Computed values

crystal  symmetry  method  formation energy [eV atom⁻¹]  lab value
KNaBe₂F₆  P2₁  r2SCAN  -3.34  -
Mn₃Ni₂Si  Fd3̄m  r2SCAN  -0.41  -
MnO  Amm2  r²SCAN+U  -1.90  MnO (cubic, Fm-3m): formation enthalpy = -385.1 kJ/mol (298 K)
Sr2ZnO2Br2  I4/mmm  r²SCAN+rVV10  -2.42  -
LaOs₃BeB  P6₃/mmc  r2SCAN  -0.13  -
RhO2H  P212121  r2SCAN  -1.03  -
NaClO2  C2/c  PBE  -0.64  formation enthalpy = -307 kJ/mol (298.15 K)
CsNbCl6  C2/c  HSEsol  -1.65  -
V₂C  P3̄m1  r2SCAN  -0.56  V2C (phase not stated): formation enthalpy = -147.4 kJ/mol
KCuAu2S2  C2/m  r2SCAN  -0.52  -
β-BiI  C2/m  r²SCAN+D4  -0.34  formation enthalpy = -13.33 kcal/mol (298 K)
LiBeN  P2₁/c  r²SCAN+rVV10  -0.98  -